formula, symmetry, system, theory, remark, result
monoclinic hafnium(IV) oxide, P2₁/c, "Ca_Hf–Nb_Hf center, charge -2, spin 1/2, about C1 symmetry, nucleus: O with 1 Hf at 1.98 Å, 1 Nb at 1.99 Å and 1 Ca at 2.33 Å, 1.99 Å from the atom with the most spin", PBEsol on HSE06 geometries, "the sign means little, as η is near 1", quadrupole coupling eQVzz/h of ¹⁷O 1.59 MHz
α-aluminum(III) oxide, -, "Mg_Al–Mg_Al center, charge -1, spin 1/2, about C1 symmetry, nucleus: O with 3 Al at 1.84 to 1.92 Å and 1 Mg at 2.13 Å, 2.55 Å from the atom with the most spin", r²SCAN on HSE06 geometries, -, quadrupole coupling eQVzz/h of ¹⁷O 3.32 MHz; net spin on the atom (in its Voronoi cell) 0.058 electrons
monoclinic gallium sesquioxide, -, "Rh_Ga, charge +2, spin 1, on the Ga site with 6 O at a mean 2.00 Å, about Cs symmetry, nucleus: O with 3 Ga at 1.93 to 2.18 Å and 1 Rh at 1.94 Å, 1.94 Å from the atom with the most spin", r²SCAN on HSE06 geometries, -, quadrupole coupling eQVzz/h of ¹⁷O -4.00 MHz; net spin on the atom (in its Voronoi cell) 0.074 electrons
monoclinic zirconium(IV) oxide, -, "Sn_Zr, charge -1, spin 1/2, about C1 symmetry, nucleus: O with 3 Zr at 2.13 to 2.23 Å and 1 Sn at 2.34 Å, 2.34 Å from the atom with the most spin", r²SCAN on HSE06 geometries, this charge is never the stable one, quadrupole coupling eQVzz/h of ¹⁷O -1.20 MHz; net spin on the atom (in its Voronoi cell) 0.057 electrons
ordered Hf₀.₅Zr₀.₅O₂, Pc, "Au_Hf, polar orthorhombic phase, Hf and Zr in alternate (001) planes, charge 0, spin 1/2, about C1 symmetry, nucleus: O with 2 Zr at 2.06 to 2.13 Å and 1 Au at 2.20 Å, with the most spin", r²SCAN on HSE06 geometries, -, quadrupole coupling eQVzz/h of ¹⁷O -8.19 MHz; net spin on the atom (in its Voronoi cell) 0.400 electrons
α-quartz silicon(IV) oxide, -, "C_O–Kᵢ center, charge 0, spin 1/2, about C1 symmetry, nucleus: O with 2 Si at 1.61 to 1.62 Å, 2.78 Å from the atom with the most spin", r²SCAN on HSE06 geometries, -, quadrupole coupling eQVzz/h of ¹⁷O -4.93 MHz; net spin on the atom (in its Voronoi cell) 0.032 electrons
rutile titanium(IV) oxide, P4₂/mnm, "Al_Ti–Hᵢ center, charge -1, spin 1/2, about C1 symmetry, nucleus: O with 3 Ti at 1.88 to 2.03 Å, 2.03 Å from the atom with the most spin", r²SCAN on HSE06 geometries, -, quadrupole coupling eQVzz/h of ¹⁷O 1.21 MHz; net spin on the atom (in its Voronoi cell) 0.010 electrons
HfSiO₄ (hafnium(IV) silicate), I4₁/amd, "Ti_Hf–Y_Hf center, charge 0, spin 1/2, about C1 symmetry, nucleus: O with 1 Si at 1.67 Å, 1 Ti at 2.18 Å and 1 Y at 2.33 Å, with the most spin", r²SCAN on HSE06 geometries, -, quadrupole coupling eQVzz/h of ¹⁷O -6.61 MHz; net spin on the atom (in its Voronoi cell) 0.473 electrons